According to r2SCAN, In2Te3 (indium telluride) [#44] has a net magnetic moment of 0.00 μB/atom. According to HSE06+D3, NaBiS2 (sodium bismuth sulfide) [#141] has a net magnetic moment of 0.00 μB/atom. At the r2SCAN level, HgMn2Po4 [#227] shows a net magnetic moment of 1.14 μB/atom. At the r2SCAN+U level, NaLa2NiO6 (sodium lanthanum nickel oxide) [#148] shows a net magnetic moment of 0.10 μB/atom.